Calculated properties

[DFT (LDA)] TiTaS2Se2 [P-6m2]: N(E) within ~0.2 eV of E_F = 0.505 states/eV per atom
[DFT-PBEsol] MoWGeSi3 [Amm2], uniaxial strain ε = -2.25% along [001] (remark: doubtful): N(E) within ~0.2 eV of E_F = 0.096 states/eV per atom
[DFT (LDA)] Si3CGe2 [P3m1], +2.25% biaxial strain parallel to (0001), zero out-of-plane strain (remark: doubtful): N(E) within ~0.2 eV of E_F = 0.107 states/eV per atom
[revPBE] Ru2AlTi [P4/mmm]: N(E) within ~0.2 eV of E_F = 0.622 states/eV per atom, average electron speed at the Fermi level = 3.871 10⁵ m/s
[DFT (LDA)] VNbP2 [Imm2], (001) biaxial strain, ε = -3%: N(E) within ~0.2 eV of E_F = 0.301 states/eV per atom, average electron speed at the Fermi level = 2.667 10⁵ m/s
[PW91] CrBiMoSb3 [Pm], -2.4% uniaxial strain along [100]: N(E) within ~0.2 eV of E_F = 0.421 states/eV per atom, spin polarization ratio near the Fermi energy = -35.36 %, largest local magnetic moment (spin contribution) = 3.523 μ_B
[DFT-PBEsol] In3Ag3Au2 [Pmm2], -4.5% strain along [100], no Poisson relaxation: N(E) within ~0.2 eV of E_F = 0.270 states/eV per atom, uniaxial stress (+ tensile, − compressive) = -6.491 GPa
[DFT (LDA)] Ag [Im-3m] (remark: doubtful): N(E) within ~0.2 eV of E_F = 0.270 states/eV per atom
[DFT-PBE] Cu [Fm-3m], +0.8% uniaxial strain along [110]: N(E) within ~0.2 eV of E_F = 0.297 states/eV per atom, average electron speed at the Fermi level = 10.91 10⁵ m/s, elastic strain energy = 0.320 meV atom⁻¹, uniaxial stress (+ tensile, − compressive) = 0.937 GPa
[DFT (LDA)] CoRuSi4 [P4/mmm], at p = 4 GPa: N(E) within ~0.2 eV of E_F = 0.391 states/eV per atom
[r²SCAN+D3(BJ)] cubic BaPbO3 [Pm-3m] (remark: doubtful): N(E) within ~0.2 eV of E_F = 0.123 states/eV per atom
[DFT-PBEsol] Ti4CN3 [C2/m], (001) biaxial strain, ε = +0.75%: N(E) within ~0.2 eV of E_F = 0.363 states/eV per atom, elastic strain energy = 1.990 meV atom⁻¹, direction-averaged in-plane stress σ_ip (positive for tension) = 4.677 GPa
[BLYP] Mo3WN4 [P2/m], +3% strain along [010], no Poisson relaxation: N(E) within ~0.2 eV of E_F = 0.458 states/eV per atom
[SCAN] IrPtCo2Si4 [Pm], same cell size and shape as Co2PtNiSi4: N(E) within ~0.2 eV of E_F = 0.289 states/eV per atom
[DFT-PBEsol] Ge5Si2C [P3m1], +3% strain along [11-20], no Poisson relaxation (remark: doubtful): N(E) within ~0.2 eV of E_F = 0.074 states/eV per atom
[DFT (r2SCAN)] NbWS4 [P-6m2]: N(E) within ~0.2 eV of E_F = 0.407 states/eV per atom
[DFT-PBEsol] AlTi4N5 [R-3m]: N(E) within ~0.2 eV of E_F = 0.299 states/eV per atom
[DFT-PBE] Si3Ge2Sn [P3m1], +2.4% biaxial strain parallel to (10-10), zero out-of-plane strain: N(E) within ~0.2 eV of E_F = 0.079 states/eV per atom, elastic strain energy = 12.92 meV atom⁻¹, direction-averaged in-plane stress σ_ip (positive for tension) = 3.348 GPa
[DFT (LDA)] NbPbSr2O6 [Fm-3m]: N(E) within ~0.2 eV of E_F = 0.181 states/eV per atom
[DFT-PBEsol] Ni3CoFe4 [P4mm], +2.4% biaxial strain parallel to (100), zero out-of-plane strain: N(E) within ~0.2 eV of E_F = 1.026 states/eV per atom, spin polarization ratio near the Fermi energy = -53.07 %, largest local magnetic moment (spin contribution) = 2.577 μ_B, elastic strain energy = 17.05 meV atom⁻¹, direction-averaged in-plane stress σ_ip (positive for tension) = 10.46 GPa
[PBE+D3(BJ)] Hg2PBr [R3m], +1.5% biaxial strain in the (0001) plane: N(E) within ~0.2 eV of E_F = 0.122 states/eV per atom, elastic strain energy = 3.601 meV atom⁻¹, direction-averaged in-plane stress σ_ip (positive for tension) = 1.266 GPa
[DFT (LDA)] WVSe2Te2 [P3m1], same cell size and shape as NbWSe2Te2: N(E) within ~0.2 eV of E_F = 0.318 states/eV per atom, spin polarization ratio near the Fermi energy = -39.17 %, largest local magnetic moment (spin contribution) = 0.859 μ_B
[WC] Cu3Co [Cmmm], uniaxial strain ε = +3% along [100]: N(E) within ~0.2 eV of E_F = 0.686 states/eV per atom, average electron speed at the Fermi level = 3.368 10⁵ m/s, spin polarization ratio near the Fermi energy = -49.53 %, largest local magnetic moment (spin contribution) = 1.356 μ_B
[optB88-vdW] PtTiZr2Si4 [Pm], -3% biaxial strain parallel to (001), zero out-of-plane strain (remark: doubtful: the average over energy may be far from the value at the Fermi level itself, and can even change the other way): N(E) within ~0.2 eV of E_F = 0.442 states/eV per atom